Calculated properties

We ran r2SCAN on a (01-12)-oriented BaSnF6 surface (R-3) (outermost layer F, subsurface F, from the bulk band edges) and found that its ionization potential is 10.0 eV. We ran r²SCAN+U on a (10-10)-oriented 6H-Ba3Cr2MoO9 surface (outermost layer 2 O, subsurface Ba2Cr2O2, from the bulk band edges) and found that its ionization potential is 4.3 eV. When a (101)-oriented inverse spinel Zn2SnO4 surface (Imma) (outermost layer a half-occupied layer of Zn, subsurface Zn and 4 O, from the bulk band edges) is calculated with HSE06, the ionization potential is 6.0 eV. In experiments on Zn2SnO4 (Fd-3m), the ionisation energy is 7.94 eV. We ran HSE06 on a (101)-oriented BaZnPF surface (P4/nmm) (outermost layer Ba, subsurface ZnF, from the bulk band edges) and found that its ionization potential is 2.7 eV. We ran r²SCAN+rVV10 on a (110)-oriented ordered CuIn0.5Ga0.5TeSe surface (C2) (outermost layer Te, subsurface In, from the bulk band edges) and found that its ionization potential is 4.8 eV. We ran HSE06 on a (100)-oriented KBiP2S7 surface (P21/c) (outermost layer KS2, subsurface S, from the bulk band edges) and found that its ionization potential is 6.1 eV. When a (10-10)-oriented SrGe4O9 surface (P321) (outermost layer GeO (out of GeO2), subsurface O (out of GeO2) and O, from the bulk band edges) is calculated with HSE06, the ionization potential is 9.2 eV. When the (110) surface of Cd4Te3S (Pmn21) (ending in CdS over CdTe, from the bulk band edges) is calculated with r²SCAN+rVV10, the ionization potential is 5.6 eV. We ran HSE06 on a (001)-oriented CsUVO6 surface (P21/c) (outermost layer O, subsurface O and U, from the bulk band edges) and found that its ionization potential is 7.1 eV. We ran r²SCAN+U on a (112)-oriented NiSeO4 surface (Cmcm) (outermost layer O, subsurface O, from the bulk band edges) and found that its ionization potential is 8.5 eV. We ran HSE06 on a (10-12)-oriented BaZnMo2O8 surface (P-3m1) (outermost layer a half-occupied layer of O, subsurface a half-occupied layer of O and MoO2, from the bulk band edges) and found that its ionization potential is 8.6 eV. We ran r2SCAN on a (110)-oriented ordered Mg0.75Cd0.25S surface (P-43m) (outermost layer MgCdS2, subsurface Mg2S2, from the bulk band edges) and found that its ionization potential is 6.8 eV. When a (010)-oriented La4MnSe7 surface (Cm) (outermost layer La4MnSe7, subsurface La4MnSe7, from the bulk band edges) is calculated with r²SCAN+rVV10, the ionization potential is 5.3 eV. We ran HSE06 on a (10-10)-oriented LiMnFeF6 surface (P321) (outermost layer a half-occupied layer of F, subsurface a half-occupied layer of F and F, from the bulk band edges) and found that its ionization potential is 8.3 eV. We ran HSE06 on the (100) surface of beta-PtI2 (P21/c) (ending in I over Pt, I and I, from the bulk band edges) and found that its ionization potential is 6.1 eV. We ran HSE06 on a (010)-oriented Sr2PO3N surface (Pnma) (outermost layer O, subsurface Sr2PON, from the bulk band edges) and found that its ionization potential is 5.6 eV. We ran r²SCAN+rVV10 on a (001)-oriented Ba8AgBi5 surface (I-4) (outermost layer a half-occupied layer of Ag, subsurface 2 Ba, from the bulk band edges) and found that its ionization potential is 3.2 eV. We ran HSE06 on a (11-1)-oriented CuAlTeSe surface (Cc) (outermost layer Cu, subsurface Se and Cu, from the bulk band edges) and found that its ionization potential is 5.5 eV. When a (001)-oriented Ba2YMoO6 surface (P-1) (outermost layer O, subsurface 2 Ba, from the bulk band edges) is calculated with r²SCAN+U, the ionization potential is 2.4 eV. We ran r²SCAN+rVV10 on a (01-11)-oriented alpha-Mg3Sb2 surface (outermost layer Sb, subsurface Mg, from the bulk band edges) and found that its ionization potential is 5.1 eV. When Mg3Sb2 (P-3m1) is measured, the ionisation energy is 3.8 eV (photoemission threshold). When a (10-11)-oriented CaZn2F6 surface (P-31m) (outermost layer F, subsurface F and Zn, from the bulk band edges) is calculated with HSE06, the ionization potential is 9.8 eV. We ran HSE06 on the (210) surface of Ga4Sb3As (P-43m) (ending in Ga over SbAs, from the bulk band edges) and found that its ionization potential is 4.7 eV. We ran r2SCAN on the (110) surface of NaInW2O8 (P2/c) (ending in half a plane of O over half a plane of O, WO, In, half a plane of O and 2 O, from the bulk band edges) and found that its ionization potential is 8.2 eV. We ran HSE06 on a (010)-oriented Ca2ScRuO6 surface (P21/c) (outermost layer O, subsurface O and Ca, from the bulk band edges) and found that its ionization potential is 6.9 eV.